Computed values

Calculations on Sr₂PdSe₃ in Immm with SevenNet-l3i5 (machine-learned potential) yield a formation energy from the elements of -1.4 eV atom⁻¹.
Calculations on wurtzite BeO (-1% (0001) biaxial strain) with GGA-PBEsol yield a lattice strain Δd/d_0 of the (0001) planes of 0.380 %.
With r²SCAN, we obtain for TaVN in P4/nmm (remark: without LO-TO splitting) a highest optical phonon frequency at Γ of 554 cm^-1.
Calculations on MgCdSe₂ in P4̄m2 with PET-MAD-S 1.6 (machine-learned potential) yield a Voigt–Reuss–Hill shear modulus of 17.09 GPa, a Hill-averaged Young's modulus of 45.82 GPa, an elastic constant C11 of 75.43 GPa, an elastic constant C12 of 27.50 GPa, an elastic constant C13 of 41.49 GPa and an elastic constant C33 of 59.30 GPa.